HSE06 on r²SCAN geometries run on 3C-SiC:B (F-43m, 1.56% of Si sites, [B] = 7.6×10²⁰ cm⁻³), periodic charge-neutral doping, pristine r2SCAN lattice constants, SOC not included (remark: not checked against measurements) finished: energy shift of the top of the valence band on doping, with the cores of the host atoms lined up = 0.128 eV, band-unfolding weight of the VBM state = 94 %, B contribution to the valence band maximum = 1.3 %, doping-induced conduction band edge shift (aligned at the host cores) = 0.068 eV, remaining spectral weight at the bottom of the conduction band = 100 %, B character of the CBM = 0.2 %
HSE06-D3(BJ)//r²SCAN+rVV10 run on low-cristobalite SiO₂(101) with 4.9 single silanol groups per square nanometre, reaction O-V(NMe2)3* + H2O + H2O → O-V(NMe2)2(OH)* + HNMe2 + H2O (co-reactant's ligand exchange; following O-H* + V(NMe2)4 → O-V(NMe2)3* + HNMe2; the grafted V is bonded to one O of the surface), surface cell area 1.63 nm² (remark: not checked against measurements; the reference surface isn't in its lowest form; the reference surface relaxed to a lower form) finished: coadsorption energy of the two molecules prior to reaction (negative when bound) = -0.53 eV, reaction energy ΔE, separated reactants → separated products = -0.02 eV, reaction energy ΔE, separated reactants → separated products, at the most favorable site found = -0.35 eV, ΔE_rxn from the separated reactants to the adsorbed products, prior to desorption = -0.97 eV, total desorption energy of the two gaseous products = 0.94 eV
DFT (r2SCAN) run on unsaturated bond on a Ge atom bonded to three other Ge atoms, close to the interface of GeO₂ on Ge(001), 0.9 Å into the Ge from interface 1, total charge 0, reaction: Ge• + HCl → Ge-Cl + H (remark: one path at one site in one model; an end point may not be fully relaxed; may include a change elsewhere in the stack; not checked against measurements) finished: relative energy of the initial state (zero: separated neutral dangling bond and HCl gas molecule) = 0.39 eV, relative energy of the transition state (zero: separated neutral dangling bond and HCl gas molecule) = 1.87 eV, final-state energy, EFS, with the bare neutral dangling bond and HCl in the gas phase as the energy zero = 1.62 eV, energy of the separated products relative to the separated reactants = 1.70 eV
PBEsol on HSE06 geometries run on monoclinic gallia, Cd substituting for Ga, charge +1, spin 1, on the Ga site with 6 O at a mean 2.00 Å, about Cs symmetry, nucleus: Ga with 4 O at 1.82 to 1.89 Å, 3.33 Å from the atom with the most spin finished: CQ(⁶⁹Ga) = 20.9 MHz, net spin within the atom's Voronoi cell = 0.000 electrons
DFT (r2SCAN) run on amorphous Ga-Zn mixed oxide with a molar Ga-to-Zn ratio of 1:1, Zn atom (bonded to 4 O; 3.70 Å from the defect) at an O vacancy with one H 2.8 Å away (charge -1; as H on metal; the missing O was bonded to 2 Ga and 1 Zn; the metals nearest to the vacant site are Ga at 1.5 Å, Zn at 1.9 Å, Ga at 2.1 Å, Zn at 3.3 Å and Ga at 3.4 Å) (remark: such values missed their lab check; a learned potential made the glass; metals trap two of the electrons) finished: ⁶⁷Zn NMR quadrupolar coupling parameter C_Q = 23.9 MHz, asymmetry parameter of the nuclear quadrupole interaction = 0.66
DD-RSH-CAM run on magnesium aluminum oxide spinel (space group Fd-3m), interstitial Mn atom finished: distance between Mn and its nearest neighbor O in the +5 charge state = 1.88 Å, distance between Mn and its nearest neighbor O in the +4 charge state = 1.89 Å, distance between Mn and its nearest neighbor O in the +3 charge state = 1.89 Å, distance between Mn and its nearest neighbor O in the +2 charge state = 1.92 Å, distance between Mn and its nearest neighbor O in the +1 charge state = 1.94 Å, distance between Mn and its nearest neighbor O in the -1 charge state = 1.96 Å
DFT (r2SCAN) run on Ti₃SiC₂ (titanium silicocarbide) (space group P6₃/mmc), Au diffusion via vacancies, on the Si sublattice, in a pair with one Si vacancy finished: q_Bader(Au) at the transition state = -1.38 e, m_Au at the TS = 0 Bohr magnetons, transition-state relaxation volume = 7.5 Å3, minimum Au-Ti distance at the transition state = 2.72 Å, minimum Au-Si distance at the transition state = 2.98 Å
DFT (r2SCAN) run on Si (Fd-3m) with Cd on 0.781% of the Si sites (3.9×10²⁰ cm⁻³), periodic array of neutral dopants, at the undoped r2SCAN lattice, no spin-orbit coupling (remark: not checked against measurements; its carriers are neither clearly free nor bound; the valence band edge is ill-defined) finished: energy of the lowest majority-spin VBM-derived level relative to the undoped VBM = -0.263 eV, weight of the valence band maximum (VBM) state in its lowest split level, majority spin = 39 %, energy of the second-lowest majority-spin VBM-derived level relative to the undoped VBM = 0.240 eV, VBM spectral weight in the second lowest of its split levels (majority spin) = 59 %
DFT (r2SCAN) run on amorphous mixed oxide of indium, gallium and zinc in the atomic proportions 2:1:3, Zn atom (bonded to 4 O; 3.55 Å from the defect) at interstitial H (charge -1; as a hydroxyl; nearest metals Zn at 2.5 Å, In at 2.7 Å, Zn at 2.7 Å, Zn at 2.8 Å and In at 3.1 Å) (remark: not checked against measurements; a learned potential made the glass; metals trap two of the electrons, and in HSE06 such forms are almost never as stable as charge +1; includes a lasting rearrangement of the glass; without the cell's charged background, about 0.2 eV higher per unit of positive charge; with the core hole its sign may differ) finished: initial-state Zn 1s core-level binding energy shift relative to the Zn average in the defect-free film = 0.21 eV, initial-state Zn 1s core-level shift (CLS) from the same atom's binding energy in the pristine structure = -0.01 eV
TASK on r²SCAN geometries run on GaAlAs2 (P-4m2) with Mg on 12.5% of the Al sites (1.4×10²¹ cm⁻³), ordered alloy, periodic array of neutral dopants, at the undoped r2SCAN lattice, no spin-orbit coupling (remark: not checked against measurements) finished: hole Fermi energy (Ev − EF) with the acceptors replaced by host atoms and their holes compensated by jellium = 0.294 eV
hybrid DFT (HSE06) run on wurtzite AlN (space group P63mc), S on N's site, net spin 0 μB at charge +1 and 1 μB at charge 0 (remark: from an extrapolated curve; such barriers missed their lab check, and real ones can be far lower) finished: height of the crossing point above the initial-state minimum in the configuration coordinate diagram, electron capture at q = +1 = 0.19 eV, nonradiative electron capture barrier in the Marcus approximation, charge state +1 before capture = 0.19 eV
DFT (r2SCAN) run on GaN (gallium(III) nitride), Be substituting for Ga adjacent to B substituting for Ga, charge 0, Cs symmetry, local vibrational mode: the 6th highest of 11, in a phonon gap (remark: its lab check passed, but had no case like this) finished: harmonic wavenumber shift Δν for ¹⁵N-for-¹⁴N substitution at one nitrogen atom 1.69 Å from the defect's beryllium = -5.1 1/cm
HSE06 on r²SCAN+rVV10 geometries run on non-polar orthorhombic (Pbcn) HfO2 with N on 1.56% of the anion sites and F on 1.56% of the anion sites, supercell of Hf₃₂O₆₂NF, σij = 0 for all components (remark: not checked against measurements) finished: theoretical band gap Eg (counting any defect levels) = 5.49 eV
hybrid DFT (HSE06) run on MgO (magnesia), Tc substituting for Mg, charge +1, spin 1, about D4h symmetry, nucleus: O with 6 Mg at 2.07 to 2.12 Å, 4.69 Å from the atom with the most spin, mean of 16 alike finished: principal component of A(¹⁷O) with the smallest absolute value = -0.06 MHz, intermediate-magnitude principal value of the ¹⁷O hyperfine tensor = -0.07 MHz, oxygen-17 hyperfine interaction tensor eigenvalue farthest from zero = -0.52 MHz, A_iso^core(¹⁷O) = 0.04 MHz
DFT (r2SCAN) run on Si (elemental silicon), interstitial O atom adjacent to an interstitial F atom, net spin moment: 1 μB for charge 0, 0 μB for charge -1, metastable defect configuration for charge 0 (remark: one charge is never the lowest (negative U)) finished: ΔQ (0/-1) = 1.73 amu^½ Å, maximum atomic displacement between charge states 0 and -1 = 0.18 Å
DFT (r2SCAN) run on amorphous In-Ga oxide (In:Ga = 2:1), In atom (bonded to 6 O; 3.50 Å from the defect) at an O vacancy holding two H (charge 0; as two H on metals; the missing O was bonded to 1 In and 2 Ga; nearest metals Ga at 2.0 Å, Ga at 2.1 Å, In at 2.4 Å, In at 2.9 Å and Ga at 3.6 Å) (remark: such values missed their lab check, which had only other elements; a learned potential made the glass) finished: ¹¹⁵In C_Q = -228 MHz, asymmetry parameter of the nuclear quadrupole interaction = 0.88